Calculated properties

Calculations on a (10-10) slab of RuB (approximately 12 Å thick, with C on the outermost B sites) with DFT-HSE06 yield a calculated band gap of 0.00 eV.
With evGW0@r2SCAN, we obtain for Pb at the Mg position in Mg2C3 in C2/m (6.25% Pb doping) a calculated widest gap near the Fermi level of 2.181 eV and a calculated gap between filled and empty levels of 2.181 eV.
Calculations on Al at the Ga position in In2Ga2P3As in Fmm2 (1 out of 8) with GW (G0W0@r2SCAN) yield a calculated widest gap near the Fermi level of 1.596 eV and a calculated gap between filled and empty levels of 1.596 eV.
With r2SCAN-L, we obtain for a neutral Sc vacancy (13-fold site) in Sc6PtSn2 in P31m (27-atom cell) a density of states within about 0.4 eV of the Fermi level of 1.166 states/eV per atom.